[TM] TiNbCo2Si2 (titanium niobium cobalt silicide) in Cm (remark: doubtful: it includes the strain energy of another functional's geometry): enthalpy of mixing ΔH_mix from the R-3m end members NbCoSi and TiCoSi = -2.551 meV per atom
[HSE] VRuMo2O10 (vanadium ruthenium molybdenum oxide) in P4, neutral O-site vacancy (v_O) (next to 1 V), 28-atom cell, from the pure elements (remark: doubtful: it includes the strain energy of another functional's geometry): formation energy = 2.41 eV
[r²SCAN] Cd6S4SeTe in P1, Mn substituting for Cd (next to 2 S, 1 Se and 1 Te), 1 in 12: ΔE_sub = -0.41 eV
[r²SCAN] Mg2Sc2Pd intermetallic in I4/mmm, (110) surface, 6.9 Å film: average nearest-neighbor distance = 2.859 angstrom, extent of the slab's atomic coordinates along the surface normal = 4.636 angstrom, minimum distance between any two atoms = 2.659 angstrom
[HSE] Cs2PtH4 (cesium platinum hydride) in P4_2/mnm, (100) surface, 9.1 Å film: computed minimum direct band gap = 3.945 eV
[vdW-DF-cx] TiMo2Al intermetallic in F-43m, (110) surface, 8.8 Å film (remark: doubtful: it includes the strain energy of another functional's geometry): surface energy per unit area = 2.50 J m-2
[BEEF-vdW] Ti4Mo3, (10-11) film, about 11 Å thick ({433} on the underlying cubic axes), with Hf for the outermost Ti: D(E) averaged from about 0.2 eV below to about 0.2 eV above EF = 1.422 states/eV per atom
[HSE] ordered W0.5Mo0.5Al5 in P312, neutral W-on-Al antisite (WAl) (site 2 of 5), 36-atom cell, from the pure elements (remark: doubtful: it includes the strain energy of another functional's geometry): formation energy = 1.20 eV
[HSE] BaNi2Si (barium nickel silicide) in R-3m, (10-10) surface, 11.6 Å film (remark: doubtful: it includes the strain energy of another functional's geometry): surface energy per unit area = 1.19 J m-2
[MACE-MPA-0 (machine-learned potential)] Pd7Au3 intermetallic in C2/m, (110) surface, 7.6 Å film: surface energy per unit area = 1.44 J m-2
[GGA-PBEsol] Ca2Cu3Zn intermetallic in Fmmm: D(E) averaged from about 0.4 eV below to about 0.4 eV above EF = 0.462 states/eV per atom
[vdW-DF3-opt2] In3P2Sb (110) in Cmc2_1, 12.7 Å film: conduction band minimum below the vacuum level = 4.34 eV